First-principles data

low-density amorphous InGaZnO4 (4.75 g/cm³), O atom (bonded to 1 Ga and 3 Zn; 3.27 Å from the defect) at interstitial H (charge +1; as a hydroxyl; nearest metals Ga at 2.4 Å, Ga at 2.6 Å, Zn at 2.7 Å, Zn at 2.9 Å and In at 3.2 Å) by HSE06 on r2SCAN geometries (remark: such values missed their lab check; a learned potential made the glass) -> C_Q(¹⁷O) -2.23 MHz
amorphous InGaO_x (In/Ga = 2/1), O atom (bonded to 4 In; to 5 In without the defect; 2.92 Å from the defect) at interstitial H (charge -1; as a hydroxyl; nearest metals In at 2.4 Å, In at 2.6 Å, In at 2.7 Å, In at 2.8 Å and Ga at 3.1 Å) by HSE06 on r2SCAN geometries (remark: such values missed their lab check; a learned potential made the glass; metals trap two of the electrons, and in HSE06 such forms are almost never as stable as charge +1) -> C_Q(¹⁷O) -2.70 MHz
amorphous In-Ga-Zn oxide (In:Ga:Zn = 1:3:2), O atom (bonded to 2 In and 1 Ga at 1.85 to 2.09 Å), defect-free, quenched sample 4 by HSE06 on r2SCAN geometries (remark: such values missed their lab check; a learned potential made the glass) -> C_Q(¹⁷O) 4.59 MHz
a-InGaZnO (In:Ga:Zn = 4:1:1), O atom (bonded to 1 In, 2 Ga and 1 Zn at 1.88 to 2.49 Å), defect-free, quenched sample 2 by r2SCAN with semicore states (remark: such values missed their lab check; a learned potential made the glass) -> C_Q(¹⁷O) 4.73 MHz
a-InGaZnO (In:Ga:Zn = 3:1:2), O atom (bonded to 3 In and 1 Ga at 1.98 to 2.17 Å), defect-free, quenched sample 4 by LAK on r2SCAN geometries (remark: such values missed their lab check; a learned potential made the glass) -> C_Q(¹⁷O) 1.86 MHz
amorphous In-Ga-Zn oxide (In:Ga:Zn = 5:1:3), O atom (bonded to 3 In and 1 Zn at 1.95 to 2.29 Å), defect-free, quenched sample 4 by LAK on r2SCAN geometries (remark: such values missed their lab check; a learned potential made the glass) -> C_Q(¹⁷O) 1.34 MHz
a-InGaZnO (In:Ga:Zn = 1:1:4), O atom (bonded to 1 In, 1 Ga and 1 Zn; 3.21 Å from the defect) at an O vacancy (charge 0; the missing O was bonded to 2 Ga and 1 Zn; nearest metals Ga at 1.4 Å, Ga at 1.6 Å, Zn at 1.7 Å, Ga at 3.1 Å and Ga at 3.5 Å) by LAK on r2SCAN geometries (remark: such values missed their lab check; a learned potential made the glass) -> C_Q(¹⁷O) 4.88 MHz
amorphous In-Zn oxide (In:Zn = 1:3), O atom (bonded to 1 In and 3 Zn; 3.72 Å from the defect) at interstitial H (charge -1; as H on metal; nearest metals Zn at 1.7 Å, In at 1.9 Å, Zn at 2.6 Å, Zn at 2.8 Å and Zn at 3.2 Å) by LAK on r2SCAN geometries (remark: such values missed their lab check; a learned potential made the glass; usually not the lowest form at this charge) -> C_Q(¹⁷O) -2.42 MHz
a-InGaZnO (In:Ga:Zn = 1:4:1), O atom (bonded to 1 In and 2 Ga at 1.85 to 2.22 Å), defect-free, quenched sample 1 by LAK on r2SCAN geometries (remark: such values missed their lab check; a learned potential made the glass) -> C_Q(¹⁷O) 4.40 MHz
a-InGaZnO (In:Ga:Zn = 10:1:1), O atom (bonded to 2 In and 1 Ga; 3.44 Å from the defect) at an O vacancy holding two H (charge +2; as one H on metal and a hydroxyl; the missing O was bonded to 3 In; nearest metals In at 1.8 Å, In at 2.3 Å, In at 2.3 Å, In at 3.2 Å and In at 3.6 Å) by r2SCAN (remark: such values missed their lab check; a learned potential made the glass) -> C_Q(¹⁷O) 6.04 MHz, electric-field-gradient (EFG) asymmetry η 0.67
amorphous InZnO_x (In/Zn = 1/5), O atom (bonded to 1 In and 3 Zn; 3.65 Å from the defect) at interstitial H (charge -1; as a hydroxyl; nearest metals Zn at 2.3 Å, Zn at 2.3 Å, In at 2.5 Å, Zn at 2.6 Å and Zn at 2.6 Å) by r2SCAN (remark: such values missed their lab check; a learned potential made the glass; it may ionize in a larger cell; metals trap two of the electrons, and in HSE06 such forms are almost never as stable as charge +1; includes a lasting rearrangement of the glass) -> C_Q(¹⁷O) -2.51 MHz, electric-field-gradient (EFG) asymmetry η 0.76
a-InGaZnO (In:Ga:Zn = 5:1:6), O atom (bonded to 2 In and 2 Zn; 3.02 Å from the defect) at an O vacancy (charge 0; the missing O was bonded to 3 In and 1 Zn; nearest metals In at 1.5 Å, Zn at 1.8 Å, In at 2.3 Å, In at 2.9 Å and Zn at 3.3 Å) by LAK on r2SCAN geometries (remark: such values missed their lab check; a learned potential made the glass) -> C_Q(¹⁷O) 3.47 MHz
a-InGaZnO (In:Ga:Zn = 2:1:1), O atom (bonded to 2 In and 1 Ga at 1.80 to 2.14 Å), defect-free, quenched sample 2 by r2SCAN with semicore states (remark: such values missed their lab check; a learned potential made the glass) -> C_Q(¹⁷O) 4.74 MHz
a-InGaZnO (In:Ga:Zn = 1:1:2), O atom (bonded to 1 In and 3 Zn; 3.91 Å from the defect) at an O vacancy holding two H (charge +2; as one H on metal and a hydroxyl; the missing O was bonded to 2 In and 2 Zn; nearest metals In at 2.0 Å, Zn at 2.5 Å, In at 2.8 Å, Zn at 3.1 Å and Zn at 3.5 Å) by HSE06 on r2SCAN geometries (remark: such values missed their lab check; a learned potential made the glass) -> C_Q(¹⁷O) -2.73 MHz
amorphous Ga-Zn oxide (Ga:Zn = 2:1), O atom (bonded to 2 Ga and 1 Zn; 3.06 Å from the defect) at interstitial H (charge -1; as a hydroxyl; nearest metals Zn at 2.6 Å, Zn at 2.6 Å, Zn at 2.6 Å, Zn at 2.7 Å and Zn at 2.7 Å) by HSE06 on r2SCAN geometries (remark: such values missed their lab check; a learned potential made the glass; metals trap two of the electrons, and in HSE06 such forms are almost never as stable as charge +1; includes a lasting rearrangement of the glass; the sign means little, as η is near 1) -> C_Q(¹⁷O) 5.27 MHz
a-InGaZnO (In:Ga:Zn = 2:2:1), O atom (bonded to 3 In; 2.89 Å from the defect) at interstitial H (charge +1; as a hydroxyl; nearest metals Ga at 2.4 Å, In at 2.5 Å, Zn at 2.8 Å, Ga at 2.9 Å and In at 3.4 Å) by HSE06 on r2SCAN geometries (remark: such values missed their lab check; a learned potential made the glass) -> C_Q(¹⁷O) 4.63 MHz
amorphous In-Ga oxide (In:Ga = 1:1), O atom (neighbours Ga at 1.82 Å (which has 4 O), Ga at 2.05 Å (5 O), In at 2.19 Å (5 O); 2.48 Å from the defect) at an O vacancy holding one H (charge -1; as H on metal; the missing O was bonded to 1 In and 2 Ga; nearest metals In at 1.5 Å, Ga at 1.7 Å, Ga at 2.7 Å, Ga at 3.5 Å and In at 3.7 Å) by r2SCAN (remark: such values missed their lab check; a learned potential made the glass; metals trap two of the electrons, and in HSE06 such forms are almost never as stable as charge +1) -> C_Q(¹⁷O) 5.76 MHz, electric-field-gradient (EFG) asymmetry η 0.09
amorphous InGaO_x (In/Ga = 1/5), O atom (bonded to 3 Ga; 2.89 Å from the defect) at interstitial H (charge -1; as a hydroxyl; nearest metals Ga at 2.5 Å, Ga at 2.5 Å, Ga at 2.7 Å, Ga at 3.0 Å and Ga at 3.1 Å) by r2SCAN (remark: such values missed their lab check; a learned potential made the glass; metals trap two of the electrons, and in HSE06 such forms are almost never as stable as charge +1; includes a lasting rearrangement of the glass) -> C_Q(¹⁷O) 6.61 MHz, electric-field-gradient (EFG) asymmetry η 0.40
amorphous In-Ga oxide (In:Ga = 3:1), O atom (bonded to 3 In and 1 Ga; 2.62 Å from the defect) at an O vacancy holding two H (charge 0; as two H on metals; the missing O was bonded to 1 In and 2 Ga; nearest metals Ga at 1.9 Å, Ga at 2.0 Å, In at 2.3 Å, In at 3.2 Å and Ga at 3.2 Å) by r2SCAN (remark: such values missed their lab check; a learned potential made the glass; the sign means little, as η is near 1) -> C_Q(¹⁷O) 2.17 MHz, electric-field-gradient (EFG) asymmetry η 0.92
Ga2O3 with an amorphous structure, O atom (bonded to 3 Ga; 2.44 Å from the defect) at interstitial H (charge -1; as a hydroxyl; nearest metals Ga at 2.5 Å, Ga at 2.6 Å, Ga at 2.6 Å, Ga at 2.7 Å and Ga at 3.0 Å) by LAK on r2SCAN geometries (remark: such values missed their lab check; a learned potential made the glass; metals trap two of the electrons, and in HSE06 such forms are almost never as stable as charge +1) -> C_Q(¹⁷O) 4.55 MHz
amorphous InZnO_x (In/Zn = 1/2), O atom (bonded to 4 Zn; 2.69 Å from the defect) at interstitial H (charge -1; as H on metal; nearest metals Zn at 1.6 Å, In at 1.9 Å, Zn at 2.7 Å, Zn at 2.8 Å and Zn at 2.8 Å) by HSE06 on r2SCAN geometries (remark: such values missed their lab check; a learned potential made the glass; the structure isn't a minimum in HSE06; usually not the lowest form at this charge) -> C_Q(¹⁷O) 2.19 MHz
amorphous In-Ga-Zn oxide (In:Ga:Zn = 1:2:1), O atom (bonded to 3 In and 1 Ga; to 2 In and 1 Ga without the defect; 3.41 Å from the defect) at interstitial H (charge +1; as a hydroxyl; nearest metals In at 2.7 Å, Ga at 2.9 Å, In at 2.9 Å, Ga at 3.2 Å and Ga at 3.3 Å) by HSE06 on r2SCAN geometries (remark: such values missed their lab check; a learned potential made the glass; includes a lasting rearrangement of the glass) -> C_Q(¹⁷O) -2.62 MHz
a-InGaZnO (In:Ga:Zn = 3:2:1), O atom (bonded to 2 In, 1 Ga and 1 Zn; 3.56 Å from the defect) at interstitial H (charge -1; as a hydroxyl; nearest metals Ga at 2.3 Å, Zn at 2.5 Å, Ga at 2.6 Å, In at 2.8 Å and In at 2.8 Å) by r2SCAN (remark: such values missed their lab check; a learned potential made the glass; metals trap two of the electrons, and in HSE06 such forms are almost never as stable as charge +1; includes a lasting rearrangement of the glass) -> C_Q(¹⁷O) -1.62 MHz, electric-field-gradient (EFG) asymmetry η 0.77
amorphous InZnO_x (In/Zn = 5/1), O atom (bonded to 3 In and 1 Zn; 2.26 Å from the defect) at interstitial H (charge -1; as a hydroxyl; nearest metals In at 2.4 Å, In at 2.7 Å, In at 2.7 Å, In at 2.7 Å and In at 2.8 Å) by r2SCAN (remark: such values missed their lab check; a learned potential made the glass; it may ionize in a larger cell; metals trap two of the electrons, and in HSE06 such forms are almost never as stable as charge +1; the sign means little, as η is near 1) -> C_Q(¹⁷O) 1.94 MHz, electric-field-gradient (EFG) asymmetry η 0.99